Simulation summary

Ca2CrHf4O24Si3V2 (C2, #5) | DFT-r2SCAN | modulus of elasticity in shear: 48 GPa | modulus of elasticity: 126 GPa
NaS3Y2 (P6_3/mmc, #194) | DFT-r2SCAN | modulus of elasticity in shear: 31 GPa | modulus of elasticity: 79 GPa
Au9RhY5 (I4mm, #107) | DFT-r2SCAN | modulus of elasticity in shear: 36 GPa | modulus of elasticity: 98 GPa
GeSb4Te4 (P-3m1, #164) | r2SCAN+D4 | modulus of elasticity in shear: 23 GPa | modulus of elasticity: 57 GPa
BaO11V4 (Cmc2_1, #36) | r2SCAN+U | modulus of elasticity in shear: 32 GPa | modulus of elasticity: 80 GPa
AsIrS (Pca2_1, #29) | r2SCAN+rVV10 | modulus of elasticity in shear: 125 GPa | modulus of elasticity: 307 GPa
CoIrMgS4 (Imma, #74) | DFT-r2SCAN | modulus of elasticity in shear: 46 GPa | modulus of elasticity: 121 GPa
Ag2Au3Ga (C2/c) | DFT-r2SCAN | modulus of elasticity in shear: 21 GPa | modulus of elasticity: 61 GPa
Ba2Bi3Mg4Sb (P3m1, #156) | DFT-r2SCAN | modulus of elasticity in shear: 25 GPa | modulus of elasticity: 61 GPa
ordered CdSb0.75As0.25 (Pc, #7) | r2SCAN+rVV10 | modulus of elasticity in shear: 22 GPa | modulus of elasticity: 59 GPa
δ-Sb2Te | r2SCAN+D4 | modulus of elasticity in shear: 22 GPa | modulus of elasticity: 54 GPa
Ca2Y (P-3m1, #164) | DFT-r2SCAN | modulus of elasticity in shear: 11 GPa | modulus of elasticity: 29 GPa
Bi17Te2 (R-3m, #166) | r2SCAN+rVV10 | modulus of elasticity in shear: 11 GPa | modulus of elasticity: 29 GPa
As2Pd3Se4 (C2/c, #15) | r2SCAN+rVV10 | modulus of elasticity in shear: 26 GPa | modulus of elasticity: 68 GPa
CRu2Ta4 (Fd-3m, #227) | DFT-r2SCAN | modulus of elasticity in shear: 106 GPa | modulus of elasticity: 280 GPa
CrO8RbTiV2 (Cm, #8) | r2SCAN+U | modulus of elasticity in shear: 66 GPa | modulus of elasticity: 173 GPa
columbite-type NiO6V2 | r2SCAN+U | modulus of elasticity in shear: 75 GPa | modulus of elasticity: 196 GPa
ordered Sc0.125Al0.875N (Pm, #6) | DFT-r2SCAN | modulus of elasticity in shear: 107 GPa | modulus of elasticity: 272 GPa
Y4CdMo3O16 (P2/c) | DFT-r2SCAN | modulus of elasticity in shear: 43 GPa | modulus of elasticity: 113 GPa
C18La5Sr4 (C2/m, #12) | DFT-r2SCAN | modulus of elasticity in shear: 35 GPa | modulus of elasticity: 92 GPa
B4DyFe (Pbam, #55) | DFT-r2SCAN | modulus of elasticity in shear: 192 GPa | modulus of elasticity: 437 GPa
Sr3Hf2O7 (Cmc21) | DFT-r2SCAN | modulus of elasticity in shear: 72 GPa | modulus of elasticity: 185 GPa
Ni2TaZn (Fm-3m, #225) | DFT-r2SCAN | modulus of elasticity in shear: 57 GPa | modulus of elasticity: 158 GPa
AlAuCuGaTe4 (I-4, #82) | r2SCAN+rVV10 | modulus of elasticity in shear: 24 GPa | modulus of elasticity: 63 GPa